When RuO4 adsorbed on a full inhibitor layer of methanethiol (bound by MeSH → CH3S* + ½ H2; 6.3 per nm²), less one molecule per cell, on bare Ru(0001) (1.57 nm² cell) is calculated with optB88-vdW//r²SCAN+rVV10 (remark: not checked against measurements; the inhibitors move aside, over an unknown barrier), the adsorption energy of the intact molecule, negative when bound is -3.15 eV.
We ran HSE06-D3(BJ)//r²SCAN+rVV10 on H2 adsorbed on amorphous Al2O3 (7.2 OH per nm²) that has undergone O-H* + WF6 → O-WF5* + HF (1.11 nm² cell) (remark: not checked against measurements; one patch of a glass that a learned potential made; the precursor's own reaction is doubtful; the slab has a lower form) and found that its adsorption energy of the intact molecule, negative when bound is -0.15 eV.